Calculated properties

formula, symmetry, theory, direct absorption onset at α = 1 μm⁻¹ [eV], calculated energy difference ΔE (absorption onset minus band gap) [eV], direct absorption onset at α = 10 μm⁻¹ [eV], α_direct at λ = 589 nm [per μm], ideal PCE at 0.5 μm absorber thickness (direct transitions only) [%]
triclinic C6H12N2O2S, "P-1, no. 2", r2SCAN+rVV10 shifted to the HSE06 gap, 5.09, 0.17, 5.31, 0.00, 0.0